Simulation summary

Fe7C3 (Pnma), dilute Cu solute / r²SCAN (remark: it replaces Fe; with a chemical potential of 0.0 eV for the replaced atom) / ΔH$_{sol}$ (elemental solute reference): 0.79 eV